Calculated properties

Task: estimate the r2SCAN meta-GGA result for the La2Al2Sn (010) surface (Cmcm, No. 63).
Answer: surface energy 0.58 J m⁻²